Simulation summary

the reaction PtI2* → PtI* + I* on Pt(111) | harmonic transition-state theory on RPBE//rev-vdW-DF2 | log10 of the forward rate constant in s⁻¹ (200 °C) 8.7 | log10 of the forward rate constant in s⁻¹ (300 °C) 9.3 | log10 of the forward rate constant in s⁻¹ (400 °C) 9.8 | log10 of the backward rate constant in s⁻¹ (300 °C, per site at unit coverages) 10.1
IrO2 (space group P4_2/mnm), Ar trapped at a vacancy of O | RPBE on rescaled r²SCAN geometries (remark: not checked against measurements) | log10 of the vacancies per host atom needed to trap half of the Ar (100 °C) -53.2 | log10 of the vacancies per host atom needed to trap half of the Ar (400 °C) -29.8 | log10 of the vacancies per host atom needed to trap half of the Ar (800 °C) -19.0
α-cristobalite SiO2(101) with a single-silanol density of 4.9 nm⁻², band of the Si-O stretch of OH bonded to Hf and Si (one mode per cell) at the reacting site after the step O-H* + Hf(OEt)4 → O-Hf(OEt)3* + EtOH, A_cell = 1.6 nm² | rev-vdW-DF2 (remark: such values missed their lab check in r2SCAN+rVV10; the product may have lower forms) | harmonic wavenumber 853 cm-1
amorphous In-Ga-Zn oxide (In:Ga:Zn = 1:2:1), O atom (bonded to 2 In and 1 Ga; 3.21 Å from the defect) at an O vacancy with one H 3.9 Å away (charge -1; as H on metal; the missing O was bonded to 2 Ga and 1 Zn; the metals nearest to the vacant site are Ga at 1.3 Å, Ga at 2.1 Å, In at 2.1 Å, Ga at 3.3 Å and Ga at 3.4 Å) | r2SCAN meta-GGA (remark: not checked against measurements; a learned potential made the glass; metals trap two of the electrons, and in HSE06 such forms are almost never as stable as charge +1; without the cell's charged background, about 0.2 eV higher per unit of positive charge; with the core hole its sign may differ) | initial-state O 1s binding-energy shift (relative to its element's mean in the defect-free film) -0.41 eV | initial-state O 1s binding-energy shift (relative to the same atom without the defect) -0.03 eV
rutile TiO2 (space group P4_2/mnm), complex formed by a Ga-on-Ti substitution and an O vacancy defect, defect charge of +1 | r2SCAN meta-GGA (remark: such values missed their lab check) | initial-state O 1s binding-energy shift from the perfect crystal (one atom 3.8 Å from the defect's centre) 0.06 eV | initial-state O 1s binding-energy shift from the perfect crystal (one atom 4.3 Å from the defect's centre) 0.46 eV | initial-state O 1s binding-energy shift from the perfect crystal (one atom 4.9 Å from the defect's centre) 0.41 eV | initial-state O 1s binding-energy shift from the perfect crystal (one atom 5.1 Å from the defect's centre) -0.10 eV | initial-state O 1s binding-energy shift from the perfect crystal (one atom 6.2 Å from the defect's centre) 0.12 eV
α-Al2O3 (space group R-3c), complex formed by a Hf-on-Al substitution and a La-on-Al substitution, charge +2, spin 1/2, about C1 symmetry, nucleus: O with 3 Al at 1.87 to 1.94 Å, 1 O at 2.08 Å and 1 La at 2.21 Å, 2.08 Å from the atom with the most spin | PBEsol on HSE06 geometries | isotropic ¹⁷O hyperfine coupling a -50.5 MHz | axial ¹⁷O hyperfine coupling b (A∥ = a + 2b) -52.7 MHz | quadrupole coupling eQVzz/h of ¹⁷O -4.01 MHz | net spin on the atom (in its Voronoi cell) 0.316 electrons
α-TeO2 (space group P4_12_12), K-on-Te substitution | r²SCAN with HSE06 band edges (remark: the host's gap may be too narrow; the carriers probably lie mostly on the host's atoms) | transition level above valence band (+1/-1) 1.38 eV | transition level below conduction band (+1/-1) 2.79 eV | transition level above valence band (-1/-3) 1.53 eV | transition level below conduction band (-1/-3) 2.63 eV
dissociation of Ta(NH2)I4* into Ta(NH2)I3* and I* on N-terminated ε-TaN(10-11) | harmonic transition-state theory on rev-vdW-DF2 (remark: this method missed its lab check on barriers) | log10 of the forward rate constant in s⁻¹ (200 °C) 11.7 | log10 of the forward rate constant in s⁻¹ (300 °C) 11.8 | log10 of the forward rate constant in s⁻¹ (400 °C) 11.9 | log10 of the backward rate constant in s⁻¹ (300 °C, per site at unit coverages) 0.5
a bilayer of boron phosphide on MoSSe (Se-Mo-S from the bottom) in AbA Ab stacking, sites lettered from the bottom, anions in capitals, strained to a common lattice | optB86b-vdW (remark: not checked against measurements; sensitive to the choice of valence shells) | energy relative to AbA Bc stacking 43.98 meV per unit cell | interlayer spacing between the facing atomic planes 3.570 Å
polar orthorhombic (Pca21) Hf0.5Zr0.5O2 with Na on 6.25% of the cation sites and compensating vacancies on 4.69% of the O sites, zero stress, single Hf15Zr15Na2O61 SQS, single domain, axis 1 ∥ long axis, axis 3 ∥ P (fluorite reference) | HSE06 hybrid DFT (remark: not checked against measurements) | piezoelectric constant e33 -0.37 C/m² | piezoelectric constant e31 0.76 C/m² | piezoelectric constant e32 -1.55 C/m² | piezoelectric constant e15 0.32 C/m² | piezoelectric constant e24 0.72 C/m²
GaP, complex formed by a N-on-P substitution and H at an interstitial site, charge -1, C2v symmetry, local vibrational mode: the 2nd highest of 6 | HSE06 at r²SCAN's lattice (remark: the cell may be too small) | harmonic wavenumber (64-site cell, one k-point) 1152 cm-1
hydroxylated monoclinic ZrO2(001), with 7.5 bridging OH per nm², after adsorbing 1.9 HCl per nm², 1.07 nm² cell | RPBE//r²SCAN+rVV10 | shift of the vacuum level from the unmodified surface (against the potential deep in the slab) 0.57 eV
interstitial Ge solute atom in amorphous Si:H with c_H = 10 at.%, ensemble mean over amorphous models, lowest-energy site in each | r²SCAN+rVV10 on r²SCAN geometries (remark: not checked against measurements; a learned potential made the glass; charge or spin leaves the guest in some cells; a charge between them is left out, as it didn't stay on the guest) | transition level above valence band (+2/0) 0.15 eV
bcc Mo Σ5 (001) twist grain boundary containing Cu, solute swapped for a Mo atom 0.4 Å from the plane of the boundary, one per 0.99 nm² of boundary area | r2SCAN meta-GGA (remark: this method missed its lab check) | segregation energy from a substitutional site in bulk Mo (negative if bound) -0.89 eV
amine-functionalized monoclinic HfO2(001) (3.8 bridging NH2 per nm², 3.8 bridging OH per nm²), band of the Mo-Cl stretch of Cl bonded to Mo (mixed with the skeletal bend at Hf bonded to N and six O; one mode per cell) at the reacting site after the step N-H* + MoO2Cl2 → N-MoO2Cl* + HCl, A_cell = 1.1 nm² | r²SCAN+rVV10 (remark: such values missed their lab check in r2SCAN+rVV10; the product may have lower forms; less sure, as it couples to atoms that were held) | harmonic wavenumber 327 cm-1 | harmonic wavenumber with D in place of H 324 cm-1
amorphous Ga-Zn oxide (Ga:Zn = 2:1), O atom (neighbours Ga at 1.87 Å (which has 4 O), Ga at 1.87 Å (4 O), Zn at 1.92 Å (4 O); 3.9 Å from the defect) at an O vacancy (charge 0; the missing O was bonded to 3 Ga; nearest metals Ga at 1.4 Å, Ga at 2.2 Å, Ga at 2.8 Å, Zn at 3.3 Å and Ga at 3.3 Å) | HSE06 on r²SCAN geometries (remark: such values missed their lab check; a learned potential made the glass) | quadrupole coupling C_Q of ¹⁷O 7.18 MHz | field-gradient asymmetry η 0.42
β-Ga2O3 (space group C2/m), complex formed by a Be-on-Ga substitution and an O vacancy defect, Ga site: 4-fold O coordination, mean distance 1.84 Å, O site: 3-fold Ga coordination, mean distance 1.91 Å, net moment 1 μB (q = 0) and 0 μB (q = -1), metastable geometry for q = -1 | HSE06 hybrid DFT (remark: one charge is never the lowest (negative U); the host also self-traps holes; such energies were too low in their lab check) | vertical emission energy if radiative (hole capture at charge -1) 1.87 eV
Al(CH3CH(CH2)CH3)(iPr-amd) adsorbed on Al/Cu-terminated η2-CuAl(001) (axes b < c < a), iPr-amd: N,N'-diisopropylacetamidinate | optB88-vdW//rev-vdW-DF2 (remark: the same calculation in rev-vdW-DF2 missed its lab check) | formation energy (against Al(s), CH4(g), NH3(g) and H2(g)) 5.83 eV
migration of the Si atom deeper into Nb at its (110) surface, 1.6 Si per nm², inward diffusion, most stable site on the surface to most stable site at 2.15–4.3 Å depth | rev-vdW-DF2 + harmonic transition-state theory (remark: not checked against measurements; a lower route may have been missed; the saddle leads to a state with a displaced host atom) | log10 of the rate constant in s⁻¹ (200 °C) -25.3 | log10 of the rate constant in s⁻¹ (300 °C) -18.7 | log10 of the rate constant in s⁻¹ (400 °C) -14.1
SiH3CH3* → SiH2CH3* + H* step on CsCl-type RuSi(110) with Ru/Si termination and a CH3 precoverage of 8.2 nm⁻², lateral cell area: 0.97 nm² | harmonic transition-state theory on rev-vdW-DF2 (remark: this method missed its lab check on clean surfaces' barriers; the surface itself rearranges; the layer rearranges into a higher form than its reference, and a lower one may exist) | log10 of the forward rate constant in s⁻¹ (200 °C) 10.2 | log10 of the forward rate constant in s⁻¹ (300 °C) 10.7 | log10 of the forward rate constant in s⁻¹ (400 °C) 11.1 | log10 of the backward rate constant in s⁻¹ (300 °C, per site at unit coverages) 8.5 | log10 of the reaction probability per collision from the gas (300 °C, if the layer doesn't block it) -4.5
6-layer stack of BN in Ab Bc Ca Ab Ca Ab stacking, stacking order: bottom → top, anions: uppercase | rev-vdW-DF2 (remark: not checked against measurements) | spacing between the facing atomic planes of layers 1 and 2 (from the bottom) 3.272 Å | spacing between the facing atomic planes of layers 2 and 3 (from the bottom) 3.261 Å | spacing between the facing atomic planes of layers 3 and 4 (from the bottom) 3.260 Å | spacing between the facing atomic planes of layers 4 and 5 (from the bottom) 3.258 Å | spacing between the facing atomic planes of layers 5 and 6 (from the bottom) 3.269 Å
NiSi2 (space group Fm-3m), Be migration by the vacancy mechanism, on Si's site, paired with a vacancy of Si | optB86b-vdW on r²SCAN geometries (remark: the same calculation in r2SCAN missed its lab check; an upper bound) | activation energy of diffusion at a fixed vacancy concentration 1.50 eV
TiSi2 (space group Fddd), randomly placed Rh atoms on Ti sites, defect-to-lattice-site ratio 11.9:100, corresponding to 36% of the titanium positions | DFT (PBEsol) | root-mean-square displacement of the atoms from their lattice sites 0.11 Å | largest principal strain against the perfect crystal at equal volume (in any cell, uncertain by up to 2 points) 2.8 %
AlIr (space group Pm-3m), Cd-on-Ir substitution | r2SCAN meta-GGA (remark: not checked against measurements; the ideal crystal is unstable in this method) | solution energy (against bulk Cd and bulk Ir) 3.35 eV
a shorted capacitor of wurtzite Al0.86Sc0.14N (0001) between Ir(111) electrodes, 8 cation planes thick, ordered alloy with zigzag chains of the rarer cation, fcc Ir strained to fit the film, abrupt single-domain model | r²SCAN+rVV10 (remark: not checked against measurements) | lower principal strain of the electrode to fit the film (positive if tensile) 2.6 % | higher principal strain of the electrode to fit the film (positive if tensile) 2.9 %
subsurface interstitial H under the Si-terminated hexagonal MoSi2(10-11) surface, the most weakly bound atom of an adsorbed layer of 9.8 H atoms/nm² (7 per cell), with the others left on the surface, most stable site up to 2.15 Å deep | rev-vdW-DF2 | largest displacement of a host atom (in the cell, from all its H atoms together) 0.41 Å | strain energy of the host lattice (in the cell, from all its H atoms together) 1.33 eV
CFO adsorbed on Ru(0001) with an O precoverage of 9.8 nm⁻², lateral cell area: 1.02 nm² | rev-vdW-DF2 (remark: this method missed its lab check on clean surfaces) | formation energy (against H2O(g), CH4(g), HF(g) and H2(g)) 1.96 eV
unsupported (101) nanosheet comprising 8 cationic layers of orthorhombic Pca21-Hf0.5Zr0.5O2, P_s along c, interleaved Hf and Zr atomic layers, double-sided NH3 adsorption, 1 per side per 37 Å² cell | r²SCAN+rVV10 (remark: not checked against measurements; it may have no barrier to the lower form; only metastable) | mean cation Bader charge in cation layer 1 (counted from the polarization's positive face) 2.62 e | mean cation Bader charge in cation layer 2 (counted from the polarization's positive face) 2.66 e | mean cation Bader charge in cation layer 3 (counted from the polarization's positive face) 2.67 e | mean cation Bader charge in cation layer 4 (counted from the polarization's positive face) 2.67 e | mean cation Bader charge in cation layer 5 (counted from the polarization's positive face) 2.67 e | mean cation Bader charge in cation layer 6 (counted from the polarization's positive face) 2.68 e
IrSi (space group Pnma), free-standing 3.14 nm thick (001) film, 40-atomic-layer slab, Si-terminated on both sides, unrelaxed spacing of 0.89 Å to the subsurface Ir layer | RPBE on rescaled r²SCAN geometries (remark: this method missed its lab check on elements' work functions) | work function 4.70 eV
a-InZnO (In:Zn = 2:1), O atom (of a hydroxyl; neighbours In at 2.11 Å (which has 5 O), In at 2.28 Å (6 O); H at 0.994 Å; 0.99 Å from the defect) at interstitial H (charge +1; as a hydroxyl; nearest metals Zn at 2.5 Å, In at 2.6 Å, In at 2.6 Å, Zn at 2.7 Å and In at 2.8 Å), spectrum broadened by 1 eV, photon energies calibrated using the experimental ZnO peak | LAK with a full core hole on r²SCAN geometries (remark: not checked against measurements; a learned potential made the glass) | peak cross-section of the O K-edge absorption (1st of 2 peaks) 0.64 Mb | peak cross-section of the O K-edge absorption (2nd of 2 peaks) 1.60 Mb
amorphous oxide with a metal composition of In:Ga:Zn = 2:1:3, Zn atom (with a share of the trapped electrons; neighbours O at 1.92, 2.03 and 2.11 Å; nearest metal In at 2.49 Å; 4.28 Å from the defect) at interstitial H (charge -1; as a hydroxyl; nearest metals In at 2.3 Å, In at 2.5 Å, Zn at 2.5 Å, Zn at 2.6 Å and Zn at 2.7 Å) | r²SCAN ΔSCF (remark: not checked against measurements; a learned potential made the glass; metals trap two of the electrons, and in HSE06 such forms are almost never as stable as charge +1; without the cell's charged background, about 0.2 eV higher per unit of positive charge) | core-level Zn 2p binding-energy shift (relative to its element's mean in the defect-free film) -0.02 eV
PtSi (space group Pnma), free-standing 1.68 nm thick (100) film, 24 atomic planes, both surfaces ending in Si 0.96 Å above the adjacent Pt plane as cut, current in the [010] direction at 300 K, from atomic-sphere projections | r2SCAN meta-GGA | share of the ballistic conductance (layer 7 from the top, Pt) 5.2 % | share of the ballistic conductance (layer 8 from the top, Si) 1.6 % | share of the ballistic conductance (layer 9 from the top, Si) 1.6 % | share of the ballistic conductance (layer 10 from the top, Pt) 5.5 % | share of the ballistic conductance (layer 11 from the top, Pt) 5.3 % | share of the ballistic conductance (layer 12 from the top, Si) 1.4 %